crystal & space group & method & remark & ω$_{max}$(Γ) [1/cm] \\
\hline
Sn2GeSiO8 & Imm2 & r2SCAN & without LO-TO splitting & 858 \\